compound, case, functional, remark, result
"hydroxylated α-cristobalite SiO2(101) (single silanols, 4.9 OH/nm²)", "Zr atom (in Cl3H2HfO3Zr; bonded to 3 O, and to 2 O of the surface) of the adsorbed product of the step Zr-O-H* + HfCl4 → Zr-O-HfCl3* + HCl (earlier: ZrCl4 binds at O-H and loses Cl as HCl, then H2O replaces the grafted group's Cl with OH, releasing HCl (three times)), surface coverage 0.61 nm⁻²", PBEsol ΔSCF on r2SCAN+rVV10 geometries, not checked against measurements; the product may have lower forms; less sure for a transition metal in a compound, core-level Zr 3d5/2 binding-energy shift (relative to Zr bonded to 4 Cl in gaseous ZrCl4) -0.85 eV
surface-hydroxylated m-ZrO2(-111) (4.5 OH_br/nm²), "surface Zr atom (bonded to 6 O, and to O of the adsorbate; 1.6 Å below the adsorbate-free surface's top heavy atom) beside the adsorbed product of the step OH* + MeSO3H → O3SMe* + H2O, surface coverage 0.75 nm⁻²", HSE06 ΔSCF on r2SCAN+rVV10 geometries, "its lab check passed, but had no case like this; the product may have lower forms; less sure for a transition metal in a compound", core-level Zr 3d5/2 binding-energy shift (relative to the substrate's own line) -0.28 eV